Calculated properties

An O atom (bonded to 1 In, 1 Ga and 1 Zn; to 2 In, 1 Ga and 1 Zn without the defect; 2.71 Å from the defect) at interstitial H (charge -1; as a hydroxyl; nearest metals In at 2.7 Å, In at 2.8 Å, In at 2.9 Å, Ga at 2.9 Å and Ga at 2.9 Å) in amorphous mixed oxide of indium, gallium and zinc in the atomic proportions 2:1:1 was studied in r²SCAN (remark: such values missed their lab check; a learned potential made the glass; metals trap two of the electrons, and in HSE06 such forms are almost never as stable as charge +1; includes a lasting rearrangement of the glass), where its oxygen-17 quadrupolar coupling C_Q equals -4.16 MHz and its EFG tensor asymmetry equals 0.60.
Within LAK on r2SCAN geometries, an O atom (neighbours Ga at 1.84 Å (which has 4 O), In at 2.09 Å (5 O), In at 2.13 Å (4 O); 2.38 Å from the defect) at an O vacancy (charge +1; the missing O was bonded to 2 In, 1 Ga and 1 Zn; nearest metals In at 1.8 Å, In at 2.1 Å, Ga at 2.1 Å, Zn at 2.7 Å and In at 3.1 Å) in InGaZnO4 in the amorphous state (remark: not checked against measurements; a learned potential made the glass) is found to have a ¹⁷O Fermi contact term of -70.0 MHz, a ¹⁷O hyperfine tensor eigenvalue closest to zero of -55.0 MHz, an oxygen-17 principal hyperfine parameter A of intermediate magnitude of -56.0 MHz and a principal ¹⁷O HFCC (largest in magnitude) of -100 MHz.
Within HSE06 ΔSCF on r2SCAN geometries, a complex of interstitial H and substitutional C on the Si site in α-quartz SiO2 (charge +1, atom: O with 1 C at 1.29 Å and 1 Si at 1.70 Å, 1.3 Å from the defect) (remark: such values missed their lab check) is found to have an O 1s binding energy shift with respect to the pristine bulk of 3.02 eV.
Within B3LYP-D4/C-PCM, the first transition state in the aqueous cleavage of the Si-Si bond of SiF3-SiH3 (a cluster model of silicon) by HF2⁻ (3 further explicit waters, etchant at 1 mol/L, associative path; at this point: Si-F forms) is found to have a Si–Si_LG distance (LG: leaving group) of 2.320 Å, an absolute value of the imaginary frequency of 136 cm-1, a forming Si–F bond distance of 2.290 Å and an entering group–reaction centre–leaving group angle of 76 degrees.
Within r2SCAN+rVV10, anatase TiO2:Zn (1 Zn replacing Ti, 1 O vacancy, 12-formula-unit cell) (lowest arrangement found, stress-free, space group Cm) (remark: not checked against measurements) is found to have a Zn effective coordination number of 4.3, a largest deviation of Zn from its ideal lattice site of 0.24 Å and a largest deviation of O from its ideal lattice site of 0.92 Å.
Within non-spin-polarized r2SCAN+rVV10//rev-vdW-DF2, the reaction HN(CH3)2* → N(CH3)2* + H* on hexagonal MoSi2(10-11) (remark: the same calculation in rev-vdW-DF2 missed its lab check; these minima needn't be the lowest) is found to have a forward barrier height from the neighboring reactant-side minimum to the saddle point of 0.493 eV and a barrier of the reverse reaction from the nearest minimum on the product side of the transition state of 0.720 eV.
Within r²SCAN, La/Ta co-substituted Pca2₁ ZrO2 (La on 12.5% of cation sites, Ta on 12.5% of cation sites) (stress-free, one quasi-random Zr24La4Ta4O64 cell, single domain, axis 1 the long one and 3 along the polarization as counted from fluorite) (remark: not checked against measurements; the polar phase is strongly distorted) is found to have a piezoelectric tensor element e31 of -2.13 C/m², a piezoelectric tensor element e32 of -1.23 C/m², a piezoelectric tensor element e15 of -0.63 C/m² and a piezoelectric tensor element e24 of 0.54 C/m².
Substitutional Cr on the Be site in bromellite (BeO) (charge -1, 5 unpaired electrons, no free-carrier scattering, 1e20 defects/cm³) was studied in r2SCAN + T-matrix and Boltzmann transport (remark: this method missed its lab check on dopants that give free carriers; the defect's scattering is probably a little low; leaves out scattering by the defect's spin or reorientation), where its κ_L (⊥ c, 300 K) equals 145 W/(m·K) and its lattice contribution to the thermal conductivity in the c direction at 300 K equals 151 W/(m·K).
Within r2SCAN+rVV10 on r2SCAN geometries, an extra In atom in OSG (SiCOH) with a CH3:Si ratio of 1:3 (mean over cells' lowest sites) (remark: not checked against measurements; the glass is a bond-switching model; inside a band) is found to have an ε(+1/+2) − E_v of -0.27 eV.
Within r2SCAN+rVV10, the ligand transfer F* + Zn(CH3)2 → CH3* + ZnF(CH3), which hands CH3 to a top Zn atom (originally bonded to 4 F and 1 O) on fluorinated wurtzite ZnO(10-10), with 11.9 F per nm² (1.34 nm² cell) (remark: not checked against measurements; other bonds change too; the surface is metastable, as it has a lower form) is found to have a ΔE_rxn (separated reactants → separated products) of 0.46 eV, a ΔE_rxn (separated reactants → adsorbed products, before desorption) of -1.21 eV and a reaction energy of the product desorption step of 1.67 eV.
the gas-phase ion-pair formation e⁻ + Hf(OiPr)2 → Hf(OiPr)⁺ + OiPr⁻ + e⁻ was studied in PBE0-D3(BJ)//ωB97X-D3(BJ) (remark: not checked against measurements), where its 0 K thermochemical threshold energy equals 9.40 eV.
Within transition-state theory on ωB97M-V//r2SCAN+rVV10, the reaction Si-H* + BuSH → Si-SBu* + H2 (BuSH = butanethiol) on (0001)-oriented β-Si3N4 surface exposing 6.0 Si-H sites/nm² and 6.0 NH sites/nm² (1.50 nm² cell, gas at 10 Pa) (remark: not checked against measurements) is found to have a log10 of the rate coefficient for desorption of the gaseous product in s⁻¹ at 250 °C of 12.7.